DFT results

DFT-r2SCAN gives Zr substituting for Yb in YbPdPb (P-62m) (1 in 9) (remark: doubtful: the average over energy may be far from the value at the Fermi level itself, and can even change the other way) an electronic density of states near the Fermi level (within about 0.4 eV) of 4.104 states/eV per atom.